formula & functional & remark & result \\
\hline
tetragonal AgGaSe₂(110) covered by hexagonal Nb₄AlC₃(0001) & r2SCAN+rVV10 & - & shortest interfacial contact distance 2.57 Å; interfacial dipole energy -0.0181 eV \\
β′-NbRu(101) contact on cubic CeO₂(110) & r2SCAN+rVV10 with HSE06 band edges & this method failed a lab check: a barrier's change between two metals on one substrate & n-type SBH 0.692 eV; p-type SBH 2.79 eV \\
α-Mg₃Sb₂(011̄1) covered by hexagonal Co(0001), lattice match 2 & r2SCAN+rVV10 & this method failed a lab check: work of separation & work of separation 1.74 J m-2 \\
I4/mcm W2B(001) on Pnma CaSnO3(010) & r2SCAN+rVV10 with HSE06 band edges & this method failed a lab check: a barrier's change between two metals on one substrate & n-type SBH 0.193 eV; p-type SBH 4.01 eV \\
loellingite FeAs₂(010) covered by hexagonal Mg(0001) & r2SCAN+rVV10 & - & shortest interfacial contact distance 2.56 Å; interfacial dipole energy -1.13 eV \\
rhombohedral CsICl₂(123̄2)/cubic InP(110) heterointerface & r2SCAN+rVV10 with HSE06 band edges & - & valence band offset Ev(CsICl₂) − Ev(InP) -1.30 eV; conduction band offset Ec(CsICl₂) − Ec(InP) 0.525 eV \\
P63/mmc PtSb(10-10) on P63/mmc AgCoO2(10-10) & r2SCAN+rVV10 with HSE06 band edges & this method failed a lab check: a barrier's change between two metals on one substrate & n-type SBH 0.797 eV; p-type SBH 2.00 eV \\
trigonal SnS₂(0001) covered by hexagonal Pm(0001) & r2SCAN+rVV10 & this method failed a lab check: work of separation & work of separation 3.45 J m-2 \\
hexagonal Sr(0001) contact on cubic BaF₂(111) & r2SCAN+rVV10 with HSE06 band edges & this method failed a lab check: a barrier's change between two metals on one substrate & n-type SBH 1.05 eV; p-type SBH 7.79 eV \\
orthorhombic Na₂S₅(011) covered by L12 VRh₃(110) & r2SCAN+rVV10 & - & shortest interfacial contact distance 2.25 Å; interfacial dipole energy 0.595 eV \\
orthorhombic ScGe(111) covered by orthorhombic ScSi(111) & r2SCAN+rVV10 & - & work of separation 2.74 J m-2; shortest interfacial contact distance 2.51 Å; work function difference (ScSi minus ScGe) -0.0511 eV \\
P63mc BeO(10-10) on I4/mcm TlInSe2(211), fit 2 & r2SCAN+rVV10 with HSE06 band edges & - & valence band offset Ev(BeO) − Ev(TlInSe₂) -3.74 eV; conduction band offset Ec(BeO) − Ec(TlInSe₂) 4.91 eV \\